Calculated properties

Calculations on PtAl$_{2}$ (space group Fm$\bar{3}$m, no. 225) (CaF2 prototype, tensile axis ∥ [100], constant hydrostatic P = 8 GPa, other σ$_{ij}$ relaxed, σ = ε = 0 under pressure alone) with r2SCAN (remark: past the first instability in r2SCAN) yield a H(ε = 40%) − H(ε = 0) in tension of 626.5 meV per atom, a H(ε = 42.5%) − H(ε = 0) in tension of 706.2 meV per atom, a H(ε = 45%) − H(ε = 0) in tension of 788.7 meV per atom, a H(ε = 47.5%) − H(ε = 0) in tension of 873.4 meV per atom, a H(ε = 50%) − H(ε = 0) in tension of 959.7 meV per atom and a H(ε = 52.5%) − H(ε = 0) in tension of 1047.3 meV per atom.